| crystal | symmetry | case | functional | remark | result |
|---|---|---|---|---|---|
| the gas-phase oxidative addition Pt(CH3)2(CO)2 + NH3 → PtH(CH3)2(NH2)(CO)2 | - | - | ωB97X-D3(BJ) | - | Δ$_r$S(298 K, 1 bar) -147.7 J/(mol K); ΣZPE(products) − ΣZPE(reactants) 4.1 kJ mol⁻¹ |
| bare Mo(110) slab | - | Al atom (in CH3Al; bonded to C, and to 4 Mo of the surface) of the adsorbed product of the step AlMe2* → AlMe* + Me* (earlier: AlMe3 monomer dissociates at its bond to Me), 0.89 nm⁻² coverage | RPBE ΔSCF on r²SCAN+rVV10 geometries | its lab check passed, but had no case like this; its calibration, in a metal, may not carry over; the product may have lower forms | Al 2p3/2 core-electron binding energy (CEBE) from E$_F$ on a scale anchored to one measured line 72.02 eV |
| amorphous InGaZnO$_4$ surface at a coverage of 6.9 OH per nm² | - | O atom (bonded to 2 H, and to Ga of the surface; donating an H bond to O) of intact adsorbed H2O, 0.86 nm⁻² coverage | PBEsol ΔSCF on r²SCAN+rVV10 geometries | not checked against measurements; one small patch, and a learned potential made the glass; the surface is metastable, as it has a lower form | O 1s binding energy shift relative to O bonded to 2 H in gas-phase H$_2$O -2.34 eV |
| rock salt Al0.83Sc0.17N with compensating vacancies on 2.08% of the cation sites and compensating vacancies on 2.08% of the N sites | - | stress-free, Al$_{39}$Sc$_8$N$_{47}$ SQS supercell, one configuration | PBEsol | the same calculation in r2SCAN+rVV10 missed its lab check | total energy difference with respect to the wurtzite phase 73.4 meV per formula unit |
| substitutional H at the Ti site 1.8 Å below the Si-terminated C54-TiSi$_2$(111) surface | - | axes a < b < c, H sits at the side of the vacancy, whose formation is included | r²SCAN+rVV10 on rescaled rev-vdW-DF2 geometries | the same calculation in rev-vdW-DF2 missed its lab check on pure metals; the clean surface is partly reconstructed; metastable, as the impurity lies lower away from the site | substitution energy (H taken from gaseous ½ H2, Ti returned to solid Ti) 3.33 eV; segregation energy relative to the equivalent site 4.7 Å below the surface (negative if this site is favored) -0.80 eV |
| amorphous oxide with a metal composition of In:Ga:Zn = 1:1:4 | - | In atom (with a share of the trapped electrons; neighbours O at 2.16, 2.24 and 2.33 Å; nearest metal Zn at 2.65 Å; 4.11 Å from the defect) at an O vacancy holding one H (charge -1; as H on metal; the missing O was bonded to 1 Ga and 3 Zn; nearest metals Ga at 1.7 Å, Zn at 2.0 Å, Zn at 2.5 Å, Zn at 2.6 Å and Zn at 3.3 Å) | r²SCAN ΔSCF | not checked against measurements; a learned potential made the glass; it may ionize in a larger cell; metals trap two of the electrons, and in HSE06 such forms are almost never as stable as charge +1; includes a lasting rearrangement of the glass; without the cell's charged background, about 0.2 eV higher per unit of positive charge | ΔE$_B$(In 3d) with respect to the pristine-film In average -0.31 eV |
| zinc-blende InAs | - | interstitial Cr atom (Cr$_{i}$) | DD-RSH-CAM | a lower state may be missing; a charge may not be stable; a further charge may be stable; this method missed its lab check | most positive stable charge 2 e |
| La–Pt pair (neutral atoms, isolated) | - | lowest electronic state found, classical scattering, repulsive part of the potential, vs. center-of-mass energy | scalar-relativistic PBE0 | not checked against measurements | momentum-transfer cross section at 100 eV 5.47 Å²; momentum-transfer cross section at 300 eV 3.76 Å²; momentum-transfer cross section at 1000 eV 2.26 Å²; momentum-transfer cross section at 3000 eV 1.28 Å² |
| diamond-cubic Ge | Fd-3m | Cu on Ge's site, at the measured lattice, charge -3, atom: Cu with 4 Ge at 2.28 Å, part of the defect | PBEsol ΔSCF on r²SCAN geometries | such values missed their lab check, which had only other elements; one k-point can split like atoms by about 0.3 eV; less sure, as charge may have moved towards the hole | Cu 2p XPS chemical shift vs. interstitial Cu (q = +1) -1.31 eV |
| OH adlayer on Al-terminated RuAl(100) | - | surface cell area 1.07 nm² | rev-vdW-DF2 | the surface itself rearranges | work function at a coverage of 19.5 per nm² 3.37 eV; mean Bader partial charge summed over each adsorbate, at 19.5 adsorbates per square nanometer -0.84 e |
| gas-phase dissociation Mn(MeCp)(CO)3 → Mn(CO)3 + MeCp | - | - | ωB97M-V//ωB97X-D3(BJ) | not checked against measurements; the double hybrid and the other functionals disagree | dissociation energy at 0 K 4.64 eV |
| the reaction Ni(CH2CHCH2)* → Ni(CH2CHCH)* + H* on Al/Ni-terminated NiAl(110) precovered with 12.8 Al per nm² | - | 0.94 nm² cell | harmonic transition-state theory on r²SCAN+rVV10//rev-vdW-DF2 | the same calculation in rev-vdW-DF2 missed its lab check on clean surfaces' barriers; the barrier may be too high, as the path starts above the reactants' lowest state; the surface itself rearranges; the barrier may be too low, as DFT didn't follow the whole path | log10(k$_f$/s⁻¹) at 200 °C -6.3; log10(k$_f$/s⁻¹) at 300 °C -3.2; log10(k$_f$/s⁻¹) at 400 °C -1.0; log10 of the reverse rate constant in s⁻¹ at 300 °C, per site at unit coverages 2.3 |
| splitting of chemisorbed SiClN(CH$_3$)$_2$ into adsorbed SiN(CH$_3$)$_2$ and a chlorine adatom on Si-terminated MoSi$_2$(112) with the tetragonal structure | - | - | rev-vdW-DF2 | - | length of the breaking Si-Cl bond in the transition state 2.34 Å; imaginary frequency of the transition state (magnitude, rigid slab) 95 cm^-1; Q$_{ads}$^TS (Bader, net) -0.61 e; ZPE correction to E$_a$,fwd -0.03 eV |
| gas-phase reaction SbMe → Sb + Me | - | - | CCSD(T)//PBE0-D3(BJ) | - | BDE_298 198.4 kJ mol⁻¹ |
| Ru(0001)/a-SiO$_2$/Ru(0001) MIM structure with 1.1 added oxygen atoms per nm² | - | O atom (bonded to 2 Si at 1.64 to 1.65 Å with an angle of 129°; 3.2 Å into the amorphous SiO2 from the electrode's outer plane) in a stack | PBEsol ΔSCF on r²SCAN geometries | atoms' shifts narrowly missed their lab check; one small model of the interface; the oxide's binding energies are probably too high | BE(O 1s) from the Fermi level after calibration against a single measured line 531.66 eV |
| gas-phase reaction InH2(NiPr2) → InH3 + iPrN=CMe2 | - | - | PBE0-D3(BJ) | - | imaginary frequency of the transition state (absolute value) 808 cm^-1; C-H distance of the breaking bond at the TS 1.615 Å; In-N distance of the breaking bond at the TS 2.257 Å; TS In-H bond distance (bond being made) 1.889 Å |
| monoclinic HfO2 | P21/c | B on Hf's site, charge -1, atom: O with 3 Hf at 2.06 to 2.11 Å, 2.3 Å from the defect | HSE06 ΔSCF on r²SCAN geometries | such values missed their lab check | O 1s binding energy shift with respect to the corresponding site in the pristine bulk -1.06 eV; O 1s core-level shift with respect to the site-averaged pristine bulk value -0.80 eV |
| alpha-Al$_2$O$_3$ | - | Pb substituting for Al (Pb$_{Al}$), chemical potentials referenced to the elemental phases | HSE06 | not checked against measurements | formation energy ΔE$_f$ with the Fermi level at the center of the bandgap 9.52 eV; most stable charge state with the Fermi level at midgap 1 e; formation energy at the VBM for charge state +1 5.46 eV; formation energy at the VBM for charge state 0 9.59 eV; formation energy at the VBM for charge state -1 13.88 eV |
| t-Hf$_{0.75}$Zr$_{0.25}$O$_2$ (space group P42/nmc) with uncompensated vacancies on 6.25% of the O sublattice | - | stress-free, Hf$_{24}$Zr$_8$O$_{60}$ SQS supercell, one configuration | HSE06 | not checked against measurements; the cell is held, and may deform if free | tr(ε$_∞$)/3 5.35 |
| Ir(111) with an adlayer of O atoms | - | surface cell area 1.03 nm² | optB88-vdW//rev-vdW-DF2 | the surface itself rearranges | average formation energy per adsorbate with respect to O$_2$ gas, 15.5 adsorbates/nm² -1.17 eV |
| gaseous Ti(NEtMe)3 | - | name: tris(ethylmethylamido)titanium | binary-encounter-Bethe (BEB) theory on Hartree-Fock orbitals with an ωB97M-V threshold | not checked against measurements; Hartree-Fock's electronic state may differ from DFT's | Maxwellian EII rate coefficient at kT_e = 2 eV 1.5e-15 m³/s; Maxwellian EII rate coefficient at kT_e = 3 eV 8.6e-15 m³/s; Maxwellian EII rate coefficient at kT_e = 5 eV 4.7e-14 m³/s; Maxwellian EII rate coefficient at kT_e = 10 eV 2.4e-13 m³/s |
| surface reaction CH$_2$OH_ads → HCHO_ads + H_ads on single-crystal Cu(111) | - | - | rev-vdW-DF2 | this method missed its lab check | E$_{TS}$ − E$_{IS}$, with the adsorbed reactant as initial state 0.97 eV |
| wurtzite AlN with Zn on 8.33% of the cation sites and V on 4.17% of the cation sites | - | stress-free, one quasi-random Al42Zn4V2N48 cell | r²SCAN+rVV10 | - | average Bader charge of Al 2.50 e; average Bader charge of Zn 1.11 e; average Bader charge of V 2.00 e; average Bader charge of N -2.36 e |
| reaction Al(iPr-amd)Cl2* → AlCl2* + iPr-amd* on Al-terminated θ-CuAl2(001) | - | iPr-amd: N,N'-diisopropylacetamidinate | RPBE//rev-vdW-DF2 | the reactant is unbound in this method, so this means little | E$_{TS}$ − E$_{IS}$, with the adsorbed reactant as initial state 0.45 eV |